Compound & Space group & Method & Remark & Debye velocity vD [km s⁻¹] & Maximum speed of sound in any direction [km s⁻¹] & Minimum sound velocity over all directions [km s⁻¹] & Polycrystalline acoustic impedance [MRayl] & Minimum lattice thermal conductivity at 300 K (Cahill model) [W m⁻¹ K⁻¹] \\
\hline
Sc4Al2O & I4/mmm, No. 139 & r2SCAN+rVV10 & metallic, and in good metals electrons carry most of the heat & 3.68 & 8.03 & 2.16 & 20.5 & 0.91 \\
Ca7NiMo8O32 & P1 & r2SCAN meta-GGA & - & 3.20 & 6.09 & 2.42 & 23.4 & 1.00 \\